- TaPtSe3Te [Cm, monoclinic]: rVV10 compression modulus 40 GPa
- LuSc3N4 [P4/mmm, tetragonal]: r2SCAN compression modulus 203 GPa